{"compound": "Co7P4", "space_group": "P-6m2", "system": "neutral P vacancy (8-fold site), 33-atom cell, Co-rich", "method": "TM", "remark": "doubtful: it includes the strain energy of another functional's geometry", "energy of formation [eV]": 2.05}
{"compound": "Zr₂Si (dizirconium silicide)", "space_group": "I4/mcm, No. 140", "system": "Nb-for-Si substitution (Nb_{Si}), 1/8 substitution", "method": "r2SCAN+SOC", "substitution energy [eV]": 3.64}